{"compound": "Hf4Ti2C3N3", "space_group": "Pm", "method": "PBEsol", "density of states within about 0.4 eV of the Fermi level [states/eV per atom]": 0.270}
{"compound": "orthorhombic Pb₃C₂Ge", "space_group": "Cmc2₁", "system": "at 4 GPa", "method": "PBEsol", "density of states within about 0.4 eV of the Fermi level [states/eV per atom]": 0.340}
{"compound": "monoclinic HfNbV₂O₈", "space_group": "C2/m", "system": "-1.2% biaxial strain in the (100) plane", "method": "PBE", "density of states within about 0.4 eV of the Fermi level [states/eV per atom]": 0.493, "spin polarisation near the Fermi level [%]": 98.17, "largest spin moment on one atom [μB]": 1.411, "energy relative to the unstrained cell [meV/atom]": 2.536, "mean in-plane stress, positive in tension [GPa]": -2.983}
{"compound": "tetragonal CoNi₄Si₁₀", "space_group": "I4/m", "system": "-1% biaxial strain in the (001) plane", "method": "r2SCAN", "density of states within about 0.4 eV of the Fermi level [states/eV per atom]": 0.190, "mean in-plane stress, positive in tension [GPa]": -2.343}
{"compound": "orthorhombic CaOsS₃", "space_group": "Pnma", "method": "PBE", "density of states within about 0.4 eV of the Fermi level [states/eV per atom]": 0.747, "energy relative to the I4/mcm structure [meV/atom]": -94.53}
{"compound": "tetragonal TaSi₅Ge₆", "space_group": "P4̄m2", "method": "GFN1-xTB (tight binding)", "density of states within about 0.4 eV of the Fermi level [states/eV per atom]": 0.599}
{"compound": "TiPt3SSe7", "space_group": "Pm", "system": "at 4 GPa", "method": "r2SCAN", "remark": "doubtful", "density of states within about 0.4 eV of the Fermi level [states/eV per atom]": 0.211}
{"compound": "In5Bi3", "space_group": "I4/mcm", "method": "r2SCAN", "density of states within about 0.4 eV of the Fermi level [states/eV per atom]": 0.472}
{"compound": "trigonal MoPtS₄", "space_group": "P3̄m1", "method": "PBE+D3(BJ)", "density of states within about 0.4 eV of the Fermi level [states/eV per atom]": 0.352}
{"compound": "monoclinic CdCu₅O₆", "space_group": "Cm", "method": "PBE", "density of states within about 0.4 eV of the Fermi level [states/eV per atom]": 0.982, "largest spin moment on one atom [μB]": 0.003}
{"compound": "monoclinic SnPt₂WS₈", "space_group": "Cm", "method": "rVV10", "remark": "doubtful: the average over energy may be far from the value at the Fermi level itself, and can even change the other way", "density of states within about 0.4 eV of the Fermi level [states/eV per atom]": 0.275}
{"compound": "orthorhombic TiMo₂TaSe₈", "space_group": "Pmm2", "method": "r2SCAN+rVV10", "density of states within about 0.4 eV of the Fermi level [states/eV per atom]": 0.474}
{"compound": "PdMnSbBi", "space_group": "P3m1", "method": "PBE", "density of states within about 0.4 eV of the Fermi level [states/eV per atom]": 0.560, "largest spin moment on one atom [μB]": 3.915}
{"compound": "thiospinel NiFe₂S₄", "method": "PBEsol", "density of states within about 0.4 eV of the Fermi level [states/eV per atom]": 0.884, "spin polarisation near the Fermi level [%]": -42.22, "largest spin moment on one atom [μB]": 0.914}
{"compound": "CoWP", "space_group": "Pnma", "method": "PBEsol", "density of states within about 0.4 eV of the Fermi level [states/eV per atom]": 0.641}
{"compound": "orthorhombic HfZr₅Ti₄Si₆", "space_group": "Amm2", "system": "+3% biaxial strain in the (001) plane, other dimensions held", "method": "PBE", "density of states within about 0.4 eV of the Fermi level [states/eV per atom]": 0.664, "energy relative to the unstrained cell [meV/atom]": 27.65, "mean in-plane stress, positive in tension [GPa]": 8.419}
{"compound": "monoclinic ZrTi₂NbSi₈", "space_group": "Pm", "method": "MS2", "density of states within about 0.4 eV of the Fermi level [states/eV per atom]": 0.337}
{"compound": "FeCl2", "space_group": "C2/m", "method": "rev-vdW-DF2", "remark": "not the ground state; doubtful", "density of states within about 0.4 eV of the Fermi level [states/eV per atom]": 0.934}
{"compound": "orthorhombic Nb₃HfO₈", "space_group": "Immm", "method": "PBEsol", "density of states within about 0.4 eV of the Fermi level [states/eV per atom]": 0.305, "energy relative to the Cmmm order [meV/atom]": -39.16}
{"compound": "rhombohedral Co₂Ni₃Si₁₀", "space_group": "R3̄m", "system": "-0.8% biaxial strain in the (0001) plane", "method": "PBE", "density of states within about 0.4 eV of the Fermi level [states/eV per atom]": 0.211}
{"compound": "monoclinic Ta₃VS₁₀", "space_group": "Pm", "method": "r2SCAN", "density of states within about 0.4 eV of the Fermi level [states/eV per atom]": 0.341}
{"compound": "hexagonal copper(II) selenide", "system": "+2% uniaxial strain along [0001]", "method": "rev-vdW-DF2", "density of states within about 0.4 eV of the Fermi level [states/eV per atom]": 0.324}
{"compound": "Mg3ScAg4", "space_group": "P4/mmm", "system": "P4/mmm order with 33% unlike pairs", "method": "LDA", "density of states within about 0.4 eV of the Fermi level [states/eV per atom]": 0.405, "energy relative to the Im-3m order [meV/atom]": -47.34}
{"compound": "orthorhombic NbWMo₂S₈", "space_group": "Imm2", "system": "+1% biaxial strain in the (010) plane, other dimensions held", "method": "r2SCAN+SOC", "density of states within about 0.4 eV of the Fermi level [states/eV per atom]": 0.206}
{"compound": "orthorhombic WMoS₃O", "space_group": "Amm2", "method": "TPSS", "density of states within about 0.4 eV of the Fermi level [states/eV per atom]": 0.549}
{"compound": "hexagonal Ag₉InSn₂", "space_group": "P6̄m2", "system": "+1.2% biaxial strain in the (11-20) plane", "method": "PBE", "density of states within about 0.4 eV of the Fermi level [states/eV per atom]": 0.317, "energy relative to the unstrained cell [meV/atom]": 0.808, "mean in-plane stress, positive in tension [GPa]": 0.836}
{"compound": "monoclinic Ti₂NbVO₈", "space_group": "C2/m", "system": "at 6 GPa", "method": "PBE", "density of states within about 0.4 eV of the Fermi level [states/eV per atom]": 0.359, "spin polarisation near the Fermi level [%]": 73.22, "largest spin moment on one atom [μB]": 1.520}
{"compound": "orthorhombic Nb₃MoRu₅Co₃", "space_group": "Pmm2", "system": "-1% uniaxial strain along [001]", "method": "PBE", "density of states within about 0.4 eV of the Fermi level [states/eV per atom]": 1.100, "energy relative to the unstrained cell [meV/atom]": 0.979, "uniaxial stress, positive in tension [GPa]": -1.784}
{"compound": "L11 CoPt", "space_group": "R-3m", "system": "spins ferromagnetic", "method": "MS2", "density of states within about 0.4 eV of the Fermi level [states/eV per atom]": 0.617, "spin polarisation near the Fermi level [%]": -25.53, "largest spin moment on one atom [μB]": 1.899, "measured": "CoPt (CuAuI type, P4/mmm): ordered moment 1.6 μB (for Co, atomically ordered)"}
{"compound": "monoclinic TaRuO₄", "space_group": "P2₁/c", "method": "revPBE", "remark": "doubtful", "density of states within about 0.4 eV of the Fermi level [states/eV per atom]": 0.485, "spin polarisation near the Fermi level [%]": -62.08}
{"compound": "TaCr2", "space_group": "P63/mmc", "method": "SCAN", "density of states within about 0.4 eV of the Fermi level [states/eV per atom]": 0.923}
{"compound": "tetragonal Tl₂Ba₂CuO₆ (Tl-2201)", "space_group": "I4/mmm", "method": "PBE", "remark": "doubtful", "density of states within about 0.4 eV of the Fermi level [states/eV per atom]": 0.122}